GaN, layered hexagonal, buckling suppressed by constraint, cation-site dopants Zn (16.7%) and Ge (16.7%), stress-free, one quasi-random Ga32Zn8Ge8N48 cell / r2SCAN+rVV10 / Ga effective coordination number 3.5 / mean interatomic distance from Ga to its bonded neighbors 1.938 Å / Zn effective coordination number 3.4 / mean interatomic distance from Zn to its bonded neighbors 1.997 Å / Ge effective coordination number 3.9 / mean interatomic distance from Ge to its bonded neighbors 1.902 Å
GaN, layered hexagonal, buckling suppressed by constraint, cation-site dopants Sr (4.17%) and Zr (4.17%), stress-free, one quasi-random Ga44Sr2Zr2N48 cell / r2SCAN+rVV10 / Ga effective coordination number 3.6 / mean interatomic distance from Ga to its bonded neighbors 1.951 Å / Sr effective coordination number 4.7 / mean interatomic distance from Sr to its bonded neighbors 2.352 Å / Zr effective coordination number 4.5 / mean interatomic distance from Zr to its bonded neighbors 2.109 Å
GaN in the NaCl (B1) structure containing 12.5% lithium and 12.5% tantalum on the metal sites, stress-free, one quasi-random Ga36Li6Ta6N48 cell / r2SCAN+rVV10 / Ga effective coordination number 5.6 / mean interatomic distance from Ga to its bonded neighbors 2.096 Å / Ta effective coordination number 5.5 / mean interatomic distance from Ta to its bonded neighbors 2.075 Å / Li effective coordination number 5.8 / mean interatomic distance from Li to its bonded neighbors 2.212 Å
zb-GaN:Ca,Ge with Ca on 12.5% and Ge on 12.5% of cation sites, stress-free, one quasi-random Ga36Ca6Ge6N48 cell / r2SCAN+rVV10 / Ga effective coordination number 3.9 / mean interatomic distance from Ga to its bonded neighbors 1.952 Å / Ge effective coordination number 3.9 / mean interatomic distance from Ge to its bonded neighbors 1.880 Å / Ca effective coordination number 4.0 / mean interatomic distance from Ca to its bonded neighbors 2.244 Å